Simulation summary

(01-12) Cs3Tl2Cl9 surface (space group R-3c, #167), terminated by half a plane of CsCl, with 2 Cl beneath, from the bulk band edges by HSE06 → IP 7.85 eV
TiV2O4 (space group Fd-3m), (100) surface, ending in half a plane of V2O4 over Ti, from the bulk band edges by HSE06 → IP 4.99 eV
(11-20) MgHg4S5 surface (space group P3m1, #156), MgHg4S5-terminated, with MgHg4S5 beneath, from the bulk band edges by r2SCAN+rVV10 → IP 5.41 eV
(10-1) C4H7N8NaO3 surface (space group P-1, #2), terminated by 2 N, with Na beneath, from the bulk band edges by r2SCAN+rVV10 → IP 6.65 eV
(100) ThSe2 surface (space group Pnma, #62), Se-terminated, with Se beneath, from the bulk band edges by HSE06 → IP 6.50 eV
(100) NaAu(CN3S2)2·3H2O surface (space group P-1, #2), terminated by HO (out of NSHO2), with 2 H (out of N2H2), 2 N (out of N2H2), NSO (out of NSHO2) and N beneath, from the bulk band edges by r2SCAN+rVV10 → IP 5.69 eV
Cu2ZnGeTeS3 (space group Cm), (010) surface, ending in Cu over S, from the bulk band edges by r2SCAN → IP 5.50 eV
(100) BaSn2S4 surface (space group Pnma, #62), SnS-terminated, with 2 S beneath, from the bulk band edges by r2SCAN+rVV10 → IP 5.39 eV
PtSnO4 (space group I41md), (211) surface, ending in O over Pt, O, O and Sn, from the bulk band edges by r2SCAN → IP 6.80 eV
NaNpO2(CO3) (space group Pmn21), (010) surface, ending in NaO2 over O, from the bulk band edges by r2SCAN → IP 4.11 eV
(001) BeCdSn2P4 surface (space group I-4, #82), terminated by half a plane of P, with BeSn beneath, from the bulk band edges by HSE06 → IP 5.68 eV
C3H9F6N3O2V2 (space group P2221), (110) surface, ending in HF over HF and H2F, from the bulk band edges by r2SCAN+U+rVV10 → IP 6.23 eV